First-principles data

rev-vdW-DF2 run on the sublimation Ti2(C8H14NO2)2(OiPr)6(s) → Ti2(C8H14NO2)2(OiPr)6(g) (C8H14NO2 has SMILES COCCN=C(C)C=C(C)[O-]), molecular crystal, space group P-1, 1 formula unit per primitive cell, hypothetical packing copied from the Zr analogue (remark: this method missed its lab check on differences between like compounds) finished: change in zero-point energy on sublimation = -4.1 kJ/mol